{"compound": "rhombohedral O6PbRa2Th", "space_group": "R-3, rhombohedral", "method": "r2SCAN", "distance between the nearest lead and oxygen atoms [angstrom]": 2.19, "distance between the nearest thorium and oxygen atoms [angstrom]": 2.29, "distance between the nearest radium and oxygen atoms [angstrom]": 2.90}
{"compound": "orthorhombic Ba2Fe4Nd2O11", "space_group": "Cmmm, orthorhombic", "method": "r2SCAN+U", "distance between the nearest iron and oxygen atoms [angstrom]": 1.91, "distance between the nearest neodymium and oxygen atoms [angstrom]": 2.56, "distance between the nearest barium and oxygen atoms [angstrom]": 2.79}
{"compound": "rhombohedral AgAu2Mg4", "space_group": "R-3m, rhombohedral", "method": "r2SCAN", "distance between the nearest magnesium and gold atoms [angstrom]": 2.73, "distance between the nearest magnesium and silver atoms [angstrom]": 2.83}
{"compound": "monoclinic HO8Se2TlU", "space_group": "P21/c, monoclinic", "method": "r2SCAN", "distance between the nearest hydrogen and oxygen atoms [angstrom]": 0.99, "distance between the nearest selenium and oxygen atoms [angstrom]": 1.68, "distance between the nearest uranium and oxygen atoms [angstrom]": 1.79, "distance between the nearest thallium and oxygen atoms [angstrom]": 2.79}
{"compound": "monoclinic Ca3Ga2", "space_group": "C2/c, monoclinic", "method": "r2SCAN", "smallest gallium–gallium separation d_min [angstrom]": 2.53, "distance between the nearest calcium and gallium atoms [angstrom]": 3.09}
{"compound": "orthorhombic CuTi2Zn6", "space_group": "Cmmm, orthorhombic", "method": "r2SCAN", "smallest zinc–zinc separation d_min [angstrom]": 2.39, "distance between the nearest copper and zinc atoms [angstrom]": 2.42, "distance between the nearest titanium and zinc atoms [angstrom]": 2.79}
{"compound": "monoclinic B2Ni3Rh2", "space_group": "C2/m, monoclinic", "method": "r2SCAN", "distance between the nearest nickel and boron atoms [angstrom]": 1.99, "distance between the nearest rhodium and boron atoms [angstrom]": 2.14}
{"compound": "Y4PtZn2Al", "space_group": "R-3m", "method": "r2SCAN", "distance between the nearest yttrium and platinum atoms [angstrom]": 2.94, "distance between the nearest yttrium and zinc atoms [angstrom]": 2.99, "distance between the nearest yttrium and aluminum atoms [angstrom]": 3.12}
{"compound": "Rh4Pt3Zn", "space_group": "C2/m", "method": "r2SCAN", "distance between the nearest rhodium and platinum atoms [angstrom]": 2.68, "distance between the nearest rhodium and zinc atoms [angstrom]": 2.69}
{"compound": "Ba4SrB3N6", "space_group": "Im-3m", "method": "r2SCAN", "distance between the nearest boron and nitrogen atoms [angstrom]": 1.36, "distance between the nearest strontium and nitrogen atoms [angstrom]": 2.65, "distance between the nearest barium and nitrogen atoms [angstrom]": 2.90}
{"compound": "monoclinic Cl6HgRb2U", "space_group": "P21/m, monoclinic", "method": "r2SCAN+rVV10", "distance between the nearest uranium and chlorine atoms [angstrom]": 2.61, "distance between the nearest rubidium and chlorine atoms [angstrom]": 3.25, "distance between the nearest mercury and chlorine atoms [angstrom]": 3.34}
{"compound": "tetragonal BaIn2Sr2", "space_group": "P4/mbm, tetragonal", "method": "r2SCAN", "smallest indium–indium separation d_min [angstrom]": 3.05, "distance between the nearest strontium and indium atoms [angstrom]": 3.59, "distance between the nearest barium and indium atoms [angstrom]": 3.70}
{"compound": "rhombohedral CaO12S3Sn", "space_group": "R3c, rhombohedral", "method": "r2SCAN", "distance between the nearest sulfur and oxygen atoms [angstrom]": 1.44, "distance between the nearest tin and oxygen atoms [angstrom]": 2.04, "distance between the nearest calcium and oxygen atoms [angstrom]": 2.30}
{"compound": "rhombohedral Co10Ga5Mn4V", "space_group": "R-3m, rhombohedral", "method": "r2SCAN", "distance between the nearest manganese and cobalt atoms [angstrom]": 2.41, "distance between the nearest vanadium and cobalt atoms [angstrom]": 2.41, "distance between the nearest cobalt and gallium atoms [angstrom]": 2.44}
{"compound": "tetragonal AgLa2LiO2Se2", "space_group": "P-4m2, tetragonal", "method": "r2SCAN", "distance between the nearest lanthanum and oxygen atoms [angstrom]": 2.39, "distance between the nearest silver and selenium atoms [angstrom]": 2.67, "distance between the nearest lithium and selenium atoms [angstrom]": 2.67}
{"compound": "FeCo8", "space_group": "I4/mmm", "method": "r2SCAN", "smallest cobalt–cobalt separation d_min [angstrom]": 2.44, "distance between the nearest iron and cobalt atoms [angstrom]": 2.51}
{"compound": "tetragonal Al16Co3Sc4", "space_group": "P4/mmm, tetragonal", "method": "r2SCAN", "distance between the nearest cobalt and aluminum atoms [angstrom]": 2.28, "smallest aluminum–aluminum separation d_min [angstrom]": 2.57, "distance between the nearest scandium and aluminum atoms [angstrom]": 2.91}
{"compound": "monoclinic C15H15NO3", "space_group": "P21, monoclinic", "method": "r2SCAN+rVV10", "distance between the nearest carbon and hydrogen atoms [angstrom]": 1.08, "distance between the nearest carbon and oxygen atoms [angstrom]": 1.22, "distance between the nearest carbon and nitrogen atoms [angstrom]": 1.36, "smallest carbon–carbon separation d_min [angstrom]": 1.39}
{"compound": "YZr2P3", "space_group": "Immm", "method": "r2SCAN", "distance between the nearest zirconium and phosphorus atoms [angstrom]": 2.67, "distance between the nearest yttrium and phosphorus atoms [angstrom]": 2.70}
{"compound": "RbBBr4", "space_group": "Cmcm", "method": "r2SCAN+rVV10", "distance between the nearest boron and bromine atoms [angstrom]": 2.02, "distance between the nearest rubidium and bromine atoms [angstrom]": 3.43}
{"compound": "C8H24Ge4MnN2S10", "space_group": "I-4", "method": "r2SCAN+rVV10", "distance between the nearest hydrogen and carbon atoms [angstrom]": 1.09, "distance between the nearest nitrogen and carbon atoms [angstrom]": 1.49, "distance between the nearest germanium and sulfur atoms [angstrom]": 2.16, "distance between the nearest manganese and sulfur atoms [angstrom]": 2.42}
{"compound": "hexagonal Am2AtBr3", "space_group": "P63mc, hexagonal", "method": "r2SCAN+rVV10", "distance between the nearest americium and bromine atoms [angstrom]": 3.00, "distance between the nearest americium and astatine atoms [angstrom]": 3.31}
{"compound": "NbCoNi6", "space_group": "C2/m", "method": "r2SCAN", "smallest nickel–nickel separation d_min [angstrom]": 2.45, "distance between the nearest cobalt and nickel atoms [angstrom]": 2.46, "distance between the nearest niobium and nickel atoms [angstrom]": 2.54}
{"compound": "orthorhombic BaGe2Rh3", "space_group": "Imma, orthorhombic", "method": "r2SCAN", "distance between the nearest rhodium and germanium atoms [angstrom]": 2.48, "distance between the nearest barium and rhodium atoms [angstrom]": 3.32}